First-principles data

Compound & Space group & Method & Remark & Mixing energy relative to AlB$_3$Sb$_4$ and AlB$_3$As$_4$ in the P$\bar{4}$3m structure [meV per atom] \\
\hline
AlB$_3$Sb$_2$As$_2$ & Cmm2 & DFT-HSE06 & doubtful: it includes the strain energy of another functional's geometry & 55.15 \\